Calculated properties

[DD-r2SCAN] ZrSiO4 [I41/amd], Al on Si's site next to a vacancy of O, in its lowest form at each charge (remark: not checked against measurements): relaxation volume for q = +2, EF at the VBM = 5.5 Å3, relaxation volume at charge +2, Fermi level at the bottom of the conduction band = 14.1 Å3
[harmonic transition-state theory on r2SCAN+rVV10//rev-vdW-DF2] Al(CH₃)₃Cl* → Al(CH₃)₂Cl* + CH₃* on Ru(0001) (remark: the same calculation in rev-vdW-DF2 missed its lab check on barriers; a bond is so stretched that an adsorbate may be little more than its pieces): log10 of the forward rate coefficient in s⁻¹ at 200 °C = 11.7, log10 of the forward rate coefficient in s⁻¹ at 300 °C = 11.9, log10 of the forward rate coefficient in s⁻¹ at 400 °C = 12.0
[PBE0-D3(BJ) on r2SCAN+rVV10 geometries] amorphous SiBCN with 8 at.% H (Si₂₈B₂₄N₅₄C₈H₁₀ model), reaction B-N + HBr → B-Br + H-N of one molecule with one B-N bond, breaking one 1.47 Å bond picked to give a low-energy product, where the target B has 3 bonds to N and the outgoing N has 3 to B, the breaking one meeting the others at 96° and 118° (remark: the same calculation in r2SCAN+rVV10 missed its lab check on reaction energies; the glass is a bond-switching model; this glass's gap and easiest reactions may be those of defects; the attacked bond doesn't fully break): energy of the product minus that of the free molecule plus the empty glass = -2.14 eV
[TASK on r2SCAN geometries] MgZnO₂ (Pmc2₁) with 6.25% Zr substitution for Mg (1.3×10²¹ cm⁻³), chemically ordered alloy, periodic neutral impurities, r2SCAN lattice of the undoped host, spin-orbit coupling neglected (remark: the same calculation in HSE06 missed its lab check): rigid-band electron optical mass along [100] of the dopant-free host at the same carrier concentration = 0.585 m₀, optical effective mass along b of the undoped host in the rigid-band approximation at the same electron concentration = 0.621 m₀, free-carrier optical mass for light polarised along c (rigid-band host, equal electron concentration) = 0.593 m₀
[r2SCAN ΔSCF on r2SCAN+rVV10 geometries] amorphous SiO2 with 4.1 OH per nm², C atom (in C6H16N2Zr; bonded to 2 H, N and C; one of 2 alike) of the adsorbed product of the step O-H* + O-Zr(NEtMe)3* → (O)2Zr(NEtMe)2* + HNEtMe (earlier: Zr(NEtMe)4 binds at O-H and loses NEtMe as HNEtMe), coverage 0.69 per nm² (remark: its lab check passed, but had no case like this; one small patch, and a learned potential made the glass; the surface is metastable, as it has a lower form; the product may have lower forms): C 1s BE (vs. E_vac of the adsorbate-free surface, one-point calibration to experiment) = 291.00 eV
[LAK on r2SCAN geometries] amorphous In-Ga-Zn-O (In:Ga:Zn = 2:1:2), O atom (bonded to 2 In and 1 Ga; to 1 In, 1 Ga and 2 Zn without the defect; 2.87 Å from the defect) at an O vacancy (charge +2; the missing O was bonded to 2 In, 1 Ga and 1 Zn; nearest metals Ga at 1.6 Å, Zn at 2.1 Å, In at 2.6 Å, In at 2.8 Å and Zn at 3.4 Å) (remark: such values missed their lab check; a learned potential made the glass): ¹⁷O quadrupolar coupling constant C_Q = 4.79 MHz
[HSE06 on r2SCAN geometries] non-crystalline In₂O₃, In atom (bonded to 5 O; to 6 O without the defect; 2.87 Å from the defect) at an O vacancy holding two H (charge 0; as two H on metals; the missing O was bonded to 4 In; nearest metals In at 2.1 Å, In at 2.2 Å, In at 2.4 Å, In at 2.9 Å and In at 3.9 Å) (remark: such values missed their lab check, which had only other elements; a learned potential made the glass; the sign means little, as η is near 1): indium-115 quadrupolar coupling C_Q = 265 MHz
[GGA-PBEsol] niobium cluster (n = 4) on a bare RuAl(110) substrate, most favorable lying-down configuration: shortest Nb-Nb bond length in the cluster = 2.46 Å, nearest-neighbour distance to surface Ru = 2.32 Å, cluster net charge from Bader analysis = 1.09 e, net spin magnetisation of the cluster by Hirshfeld partitioning = 0.0 μB, cluster adhesion energy referenced to the unrelaxed gas-phase cluster in its supported shape (positive means bound) = 17.88 eV
[HSE06 on r2SCAN geometries] non-crystalline InGaZnO₄, O atom (bonded to 1 In, 1 Ga and 1 Zn; 2.80 Å from the defect) at an O vacancy with one H 2.6 Å away (charge -1; as H on metal; the missing O was bonded to 1 In, 1 Ga and 1 Zn; the metals nearest to the vacant site are In at 1.5 Å, Ga at 1.6 Å, Ga at 2.6 Å, Ga at 3.5 Å and Ga at 3.6 Å) (remark: such values missed their lab check; a learned potential made the glass; the structure isn't a minimum in HSE06; metals trap two of the electrons, and in HSE06 such forms are almost never as stable as charge +1; the sign means little, as η is near 1): ¹⁷O quadrupolar coupling constant C_Q = -4.24 MHz
[r²SCAN] Si [Fd-3m], Se on Si's site at the Frank partial of interstitial type, Burgers vector 1/3⟨111⟩, line along ⟨110⟩, fault plane (111), core structure: 5/7 ring, with every atom fourfold, one defect per 15.4 Å of line (remark: not checked against measurements): bulk defect level (+2/+1) above Ev = 0.23 eV, bulk defect level (+1/0) above Ev = 0.58 eV
[rev-vdW-DF2] dissociation of adsorbed (CH₃)₃CNH₂ into adsorbed (CH₃)₃CNH and H on PF₃-precovered Mo(110) (3.6 PF₃ per nm²), cell cross-section 1.12 nm^2 (remark: this method missed its lab check on clean surfaces' barriers): ETS − EIS, with the adsorbed reactant as initial state = 0.86 eV, transition-state destabilization relative to the clean surface, both energies referenced to the gas (positive = less stable) = -0.19 eV
[r2SCAN+rVV10] shorted parallel-plate capacitor made of (0001)-oriented WZ Zn₀.₆₇Mg₀.₃₃O and (111)-oriented, carbon-terminated TaC electrodes, monodomain film with 8 cation planes and abrupt contacts, minority cation ordered in zigzag chains, mismatch taken up by straining the rocksalt TaC, contact at the tail end of P (remark: not checked against measurements): number of contacts per unit area between film Mg and electrode Ta atoms = 11.0 per nm², minimum Mg(film)–Ta(electrode) interatomic distance d_min = 3.54 Å, average Mg–Ta contact length (Mg in the film, Ta in the electrode) = 3.56 Å
[ωB97X-D3(BJ)] bimolecular oxidative-addition reaction between Ru(C₆H₆)(g) and GeH₄(g) producing RuH(C₆H₆)(GeH₃)(g): d(Ge–H) of the reacting bond in the second reactant = 1.53 Å, Mayer's bond order for the reacting germanium-hydrogen bond in the second-listed reactant = 0.96, germanium partial charge in reactant 2 (Hirshfeld scheme) = 0.24 e
[LDA] Li+Sc co-substituted rocksalt ZnO (cation-site fractions: 8.33% Li, 8.33% Sc), fully relaxed Zn₄₀Li₄Sc₄O₄₈ supercell, one special quasi-random structure (remark: not checked against measurements): lattice constant a = 4.218 Å
[rev-vdW-DF2] the reaction Si3H8* → SiH3SiH2* + SiH3* on Ni-terminated δ-Ni2Si(100) (axes b < a < c) precovered with 2.9 CH2CHCH2 per nm², 1.05 nm² cell (remark: not checked against measurements; the layer rearranges into a higher form than its reference, and a lower one may exist; an adsorbate has partly split; it may split as it lands): ΔE_rxn (species adsorbed separately) = -0.78 eV
[HSE06] beta-Si3N4 [P63/m], Hf on Si's site next to interstitial O, net spin 0 μB at charge 0 and 1 μB at charge -1 (remark: a lower electronic state was found; one charge is never the lowest (negative U); the carrier changes its orbital on the way; one vibration describes it poorly; from an extrapolated curve; such barriers missed their lab check, and real ones can be far lower): classical electron capture barrier at charge 0 from the configuration coordinate diagram = 0.11 eV